DFT results

SrFeRhAs<sub>2</sub> [F222, No. 22], ordered, space group F222 | PBEsol+DMFT | largest lasting moment of a d shell in the paramagnet: 0.348 μB | largest instantaneous moment of a d shell: 1.812 μB | mass enhancement of the quasiparticles: 1.267
MoIr [Pm-3m, No. 221] | PET-OMAD-S (machine-learned potential) | formation energy: 0.33 eV per atom
Ag<sub>2</sub>ZnBr<sub>2</sub>I<sub>2</sub> [P1, No. 1] | MVS | theoretical smallest direct gap: 3.137 eV
Ti<sub>3</sub>Fe<sub>3</sub>CN<sub>5</sub> [P3m1, No. 156], lattice fixed to that of Ti<sub>3</sub>Al<sub>3</sub>CN<sub>5</sub> | OFR2 | magnetic moment: 0.54 μB per atom